We ran DFT (r2SCAN) on interstitial Si in rutile TiO2 [P42/mnm] (remark: a lower state may be missing) and found that its number of unpaired spins in charge state +4 is 0.0 and its number of unpaired spins in charge state +3 is 1.
When Mn on Si's site in 3C-SiC [F-43m] is calculated with DFT (r2SCAN), the number of unpaired spins in charge state +1 is 2, the number of unpaired spins in charge state 0 is 3, the number of unpaired spins in charge state -1 is 4, the on-site magnetic moment of Mn in the +1 charge state, integrated over the PAW sphere is 2.23 μ_B, the on-site magnetic moment of Mn in the 0 charge state, integrated over the PAW sphere is 2.88 μ_B and the on-site magnetic moment of Mn in the -1 charge state, integrated over the PAW sphere is 3.42 μ_B.
When a Ga substitutional on Y (GaY) in YAG (Al5Y3O12) [Ia-3d] is calculated with DFT (r2SCAN), the number of unpaired spins in charge state +1 is 1, the number of unpaired spins in charge state 0 is 0.0 and the number of unpaired spins in charge state -2 is 0.0.
We ran DFT (r2SCAN) on Cu at an interstitial site (Cu_{i}) in cubic Y2O3 (remark: the spin is unsure; a lower state may be missing) and found that its number of unpaired spins in charge state +3 is 2, its number of unpaired spins in charge state +2 is 1, its number of unpaired spins in charge state +1 is 0.0, its on-site magnetic moment of Cu in the +3 charge state, integrated over the PAW sphere is 0.74 μ_B and its on-site magnetic moment of Cu in the +2 charge state, integrated over the PAW sphere is 0.53 μ_B.
When a N substitutional on Ge (NGe) in GeSi3 [P-4m2] (ordered alloy) is calculated with DFT (r2SCAN), the number of unpaired spins in charge state +1 is 0.0, the number of unpaired spins in charge state 0 is 1, the number of unpaired spins in charge state -1 is 0.0 and the on-site magnetic moment of N in the 0 charge state, integrated over the PAW sphere is 0.04 μ_B.
We ran DFT (r2SCAN) on a Mg substitutional on Hf (MgHf) in hafnium zirconium oxide (HfZrO4) [P-1] (ordered alloy) and found that its number of unpaired spins in charge state 0 is 0.0, its number of unpaired spins in charge state -1 is 1 and its number of unpaired spins in charge state -2 is 0.0.
We ran r2SCAN+rVV10 on a Bi substitutional on B (BiB) in hexagonal BN and found that its number of unpaired spins in charge state +1 is 1, its number of unpaired spins in charge state 0 is 0.0, its number of unpaired spins in charge state -2 is 0.0 and its on-site magnetic moment of Bi in the +1 charge state, integrated over the PAW sphere is -0.02 μ_B.
We ran DFT (r2SCAN) on vanadium (V, which isn't a vacancy) on Zr's site in monoclinic ZrO2 [P21/c] and found that its number of unpaired spins in charge state +1 is 0.0, its number of unpaired spins in charge state 0 is 1, its number of unpaired spins in charge state -1 is 2, its number of unpaired spins in charge state -2 is 3, its on-site magnetic moment of V in the 0 charge state, integrated over the PAW sphere is 1.02 μ_B and its on-site magnetic moment of V in the -1 charge state, integrated over the PAW sphere is 1.83 μ_B.